intermetallic CaAg2Al3 [P6/mmm] was studied in RPA on RPBE's orbitals, for r2SCAN's lowest face, where its surface energy in the random phase approximation equals 1.11 J m-2.
Within HSE06, chalcopyrite-type zinc tin antimonide is found to have a volume per atom of 32 Å3/atom.
Within r2SCAN, a (1 1 2)-oriented intermetallic Ir2HfIn surface [I4/mmm] is found to have a r²SCAN adsorption energy of H2O of -0.95 eV, a r²SCAN adsorption energy of NH3 of -1.20 eV and a H2O adsorption energy minus NH3 adsorption energy with the r2SCAN meta-GGA functional of 0.249 eV.
Within the study of doping limits (r2SCAN, against HSE06's band edges), BeGa2GeN4 [I-42m] is found to have an n-type doping limit below the CBM of 1.25 eV and a p-type Fermi level limit above Ev of 1.74 eV.